DFT results

crystal & symmetry & case & method & remark & minimum stable charge [e] \\
\hline
monoclinic HfO₂ & P2₁/c, no. 14 & Zr(Hf)-Ba(Hf) associate & HSE06 hybrid DFT & shallow levels aren't counted & -2 \\